Calculated properties

crystal & space group & case & functional & remark & result \\
\hline
IrSi & Pnma & MnP prototype, b < a < c setting, [010] tensile loading, other stresses relaxed to zero & r²SCAN & - & transverse strain perpendicular to the loading direction and to [100] at 15% tensile strain -6.9 % \\
LiF & Fm$\bar{3}$m & tensile loading in the [111] direction, uniaxial stress state & r²SCAN & - & [1$\bar{1}$0] lateral strain at a longitudinal tensile strain of 15% -0.9 % \\
PtAl2 & Fm-3m & fluorite-type structure, in compression along [110], other stresses relaxed & r²SCAN & - & transverse strain ε$_{⊥}$ orthogonal to [001] and the load under an applied compressive strain of 0.8% 0.2 %; transverse strain ε$_{⊥}$ orthogonal to [001] and the load under an applied compressive strain of 2% 0.5 %; transverse strain ε$_{⊥}$ orthogonal to [001] and the load under an applied compressive strain of 4% 1.0 %; transverse strain ε$_{⊥}$ orthogonal to [001] and the load under an applied compressive strain of 5% 1.3 % \\
AlN & F$\bar{4}$3m & tensile loading in the [100] direction, uniaxial stress state & r²SCAN & past the first instability in r2SCAN & [010] lateral strain at a longitudinal tensile strain of 52.5% -3.2 % \\